{"compound": "L12 ScGa₃", "space_group": "Pm3̄m", "method": "PET-OMAD-S (machine-learned potential)", "min. optical phonon freq. at Γ (imag. as negative) [cm^-1]": 123.8}
{"compound": "MoSTe", "space_group": "R3m", "system": "+1.5% (0001) biaxial strain", "method": "PET-OMAD-S+D3(BJ) (machine-learned potential)", "min. optical phonon freq. at Γ (imag. as negative) [cm^-1]": 163.1}